Simulation summary

compound & case & method & remark & quadrupole coupling C_Q of ¹⁷O [MHz] & field-gradient asymmetry η \\
\hline
reduced-density amorphous InGaZnO$_{4}$ (ρ = 5.24 g cm⁻³) & O atom (bonded to 1 In and 2 Ga; 3.73 Å from the defect) at an O vacancy holding one H (charge -1; as H on metal; the missing O was bonded to 1 In and 2 Zn; nearest metals In at 1.7 Å, Zn at 1.8 Å, Zn at 1.9 Å, Zn at 2.5 Å and Zn at 3.2 Å) & r2SCAN & such values missed their lab check; a learned potential made the glass; metals trap two of the electrons, and in HSE06 such forms are almost never as stable as charge +1 & -5.09 & 0.29 \\